Computed values

With RPBE//rev-vdW-DF2, we obtain for the OH adlayer on the Si-terminated CoSi<sub>2</sub>(111) surface (cell cross-section 1.12 nm^2) (remark: not checked against measurements; the surface itself rearranges; lies above a mixture of thinner and denser layers in rev-vdW-DF2) a mean formation energy per adsorbate (11.7 per nm², against H2O(g) and H2(g)) of -0.64 eV.

With RPBE//rev-vdW-DF2, we obtain for an adlayer of CH3O on Si-terminated ZrSi2(021) (axes c < a < b) (0.92 nm² cell) (remark: not checked against measurements) a mean formation energy per adsorbate (1.1 per nm², against CH4(g), H2O(g) and H2(g)) of 0.24 eV and a mean formation energy per adsorbate (3.3 per nm², against CH4(g), H2O(g) and H2(g)) of 0.44 eV.